DFT results

crystal  symmetry  theory  remark  net magnetic moment μ [μB per atom]
Na2IrO3  C2/m  r²SCAN  the magnetic order is undecided  0.00
double perovskite ScCa2SbO6  -  r²SCAN  -  0.00
ordered Cs0.5Rb0.5  Fm-3m  PBE  -  0.00
L-SbOF  -  r2SCAN+rVV10  -  0.00